Simulation summary

Q: What does OFR2 give for CuSi2 (Fm-3m)?
A: The V/N is 14.7 Å^3/atom.

Task: estimate the PBEsol result for orthorhombic ordered AlSe0.5S0.5 (Pmn2_1, orthorhombic).
Answer: formation energy per atom -0.69 eV per atom

Q: What does PBEsol give for hexagonal GaAuHf4N2 (P-6m2, hexagonal)?
A: The DOS near EF (about ±0.2 eV) is 0.368 states/eV per atom, the Hill-averaged shear modulus GH is 96.61 GPa, the Hill Young's modulus EH is 245.7 GPa, the c11 is 297.3 GPa, the c12 is 98.79 GPa and the c13 is 129.7 GPa.

Q: What does PBEsol give for rhombohedral HfZnO3 (R-3, rhombohedral)?
A: The incompressibility is 169 GPa.

Q: What does r²SCAN+SOC give for orthorhombic ZnHgSTe (I2_12_12_1, orthorhombic) (+1.5% axial strain in the [001] direction)?
A: The calculated Eg is 0.52 eV.

Q: What does r2SCAN give for Rb2PbSe2O8 (R-3m)?
A: The me* is 0.60 m_e.

Q: What does vdW-DF2 give for tetragonal InLi5F8 (I-4m2, tetragonal)?
A: The V/N is 10.4 Å^3/atom.

Q: What does r2SCAN give for trigonal Bi2CaO6 (P-31m, trigonal) (biaxially strained by -0.5% in the (0001) plane)?
A: The V/N is 14.7 Å^3/atom.

Q: What does HSE06 give for tetragonal Ga3MgBa (I-4m2, tetragonal)?
A: The V/N is 23.9 Å^3/atom.

Task: estimate the GW (G0W0@HSE06) result for rhombohedral MoCdF6 (R-3, rhombohedral).
Answer: calculated Eg 4.39 eV

Q: What does HSE06 give for rhombohedral InGeSb2 (R-3m, rhombohedral)?
A: The DOS near EF (about ±0.2 eV) is 0.430 states/eV per atom and the average Fermi velocity is 10.82 10⁵ m/s.

Q: What does HSE06 give for Ge2AsP (I41md)?
A: The incompressibility is 79 GPa.